Q: What does HISS give for a (110) film of VRu (about 13 Å thick, with Pt for the outermost Ru)?
A: The work function is 4.8 eV.

Task: estimate the PET-OMat-S (machine-learned potential) result for Pb substituting for Ag in Ag2GeS3 in Cm (1 in 12).
Answer: substitution energy 0.0 eV